DFT results

| compound | space group | theory | migration barrier for interstitial Cu along the easiest path, by HSE06 [eV] |
|---|---|---|---|
| scandium pyrosilicate (Sc₂Si₂O₇) | #2 | a search for hops corrected in HSE06 (with a learned potential, which alone relaxed some or all structures) | 0.916 |